Simulation summary

crystal & space group & system & theory & volume [Å³/atom] \\
\hline
LaLi4In & Cmmm & - & HSE06 & 22.6 \\
V2Co3Al & P4/mmm & - & HSE06 & 12.1 \\
HfCuGa & Immm & - & r2SCAN & 16.0 \\
Ni2Cu3 & P-3m1 & - & r2SCAN & 12.4 \\
LaTaN2S & P4mm & - & PBEsol & 17.5 \\
Y3LuGaB3 & Cm & - & PBEsol & 17.7 \\
Sc3Pd2Ru & P4/mmm & - & HSE06 & 17.3 \\
ordered PbMnS1.5Te0.5 & Pm & - & optPBE-vdW & 27.5 \\
AuInSn & P63mc & - & r2SCAN & 24.4 \\
ScAl2Si2 & P-3m1 & - & AM05 & 18.1 \\
BaRaSe2 & P4/mmm & 1 + 1 superlattice & r2SCAN & 38.5 \\
ordered NaAl0.5Ga0.5S1.5Te0.5 & P1 & - & r2SCAN & 25.0 \\